Crystal & Symmetry & System & Method & Remark & Electron work function [eV] \\
\hline
HfIrAl2 & Cmcm & (0 1 0) face, 14.3 Å thick layer & r2SCAN & - & 3.64 \\
CaPd2GaGe & P4/nmm & (100) surface, 6.2 Å film & PBEsol & - & 3.94 \\
Au2GeBi2 & P-1 & (0 0 1) face, 9.0 Å thick layer & HSE06 & doubtful & 3.98 \\
BaPdGa & P213 & (1 1 0) face, 9.6 Å thick layer & r2SCAN & - & 2.21 \\
MgNi2P2 & I4/mmm & (1 0 0) face, 9.6 Å thick layer & HSE06 & - & 4.54 \\
Sc6In2O & Fm-3m & (1 1 1) face, 15.4 Å thick layer & r2SCAN & - & 3.90 \\
Ir2ZnAl & - & (110)-oriented slab, ~13 Å thick, outermost Ir replaced by Sc & r2SCAN & - & 2.75 \\
Mg2NiSi & P63/mmc & (10-10) face, 3.5 Å thick layer & PBEsol & - & 2.74 \\
Ca2YAu2AgIn3 & Amm2 & (0 1 0) face, 13.5 Å thick layer & AM05 & - & 2.51 \\
BaMgAuZn & R3m & (11-20) face, 7.0 Å thick layer & r2SCAN & - & 3.00 \\
TlSe-type In0.5Ga0.5Se & - & (1 0 0) face, 12.2 Å thick layer & HSE06 & - & 5.29 \\
LiNi2Si & Fm-3m & (1 1 0) face, 3.9 Å thick layer & optB88-vdW & - & 3.75 \\
Mg3RhAl3Si2 & P-62m & (10-10) surface, 5.8 Å film & PBEsol & doubtful & 4.23 \\
Ba3Au4Cu2 & C2/m & (010) surface, 9.2 Å film & HISS & - & 2.78 \\
ordered Hf0.5Zr0.5Sb0.5As0.5 & P-3m1 & (11-20) face, 5.8 Å thick layer & r2SCAN & - & 4.12 \\
L21 ScPd2Al & - & (1 1 0) face, 11.1 Å thick layer & vdW-DF-cx & - & 3.68 \\
ordered Sn0.5Ge0.5S0.75Se1.25 & - & substitutional In impurity at the Ge site (InGe) (next to 2 S and 4 Se) in a sheet, substituted fraction x = 1/4 & HSE06 & doubtful & 6.61 \\
TiNbMo & P3m1 & (11-20) face, 11.2 Å thick layer & PBEsol & - & 4.55 \\
Mo2CoNi & I4/mmm & (1 0 0) face, 5.5 Å thick layer & LDA & - & 4.63 \\
La3Ni7Cu2 & C2/m & (1 0 0) face, 12.3 Å thick layer & LDA & - & 3.62 \\
HfNb2Ge & Cmcm & (001) surface, 8.1 Å film & r2SCAN+SOC & - & 4.18 \\
Sc2MnGe2 & P4/mbm & (1 0 0) face, 13.0 Å thick layer & r2SCAN+rVV10 & not the ground state & 3.40 \\
Zr2Pt3Si4 & Cmce & (1 1 0) face, 10.1 Å thick layer & r2SCAN & - & 4.56 \\
V4W3Mn & P4/mmm & (1 1 0) face, 10.6 Å thick layer & HSE06 & - & 4.87 \\